Simulation summary

| crystal | system | method | d_Si-Si (new bond, final state) [Å] |
|---|---|---|---|
| Si(100)-(2×1):H, one H per surface dimer atom | reaction Si-H* + SiMe3Cl → Si-SiMe3* + HCl (ligand exchange on a hydrogen-ended surface), 1.18 nm² slab cell | r²SCAN+rVV10 | 2.37 |